Calculated properties

| Compound | System | Method | Remark | Energy relative to adsorbed B [eV] |
|---|---|---|---|---|
| subsurface interstitial B under the Al(111) surface | 2.0 B atoms/nm², most stable site up to 2.15 Å deep | r2SCAN+rVV10 on rescaled rev-vdW-DF2 geometries | the same calculation in rev-vdW-DF2 missed its lab check on pure metals; reference state: a whole plane shifted sideways, so it may depend on the slab's size | -0.37 |
| B incorporated interstitially just under the mixed Co–Si termination of CoSi(100) | B in its lowest-energy position at 2.15–4.3 Å depth, 1.3 atoms nm⁻² | BEEF-vdW on rescaled rev-vdW-DF2 geometries | the same calculation in rev-vdW-DF2 missed its lab check on pure metals; metastable, as a structure with a displaced host atom lies lower; reference state: run without spin, though it may be magnetic | 1.02 |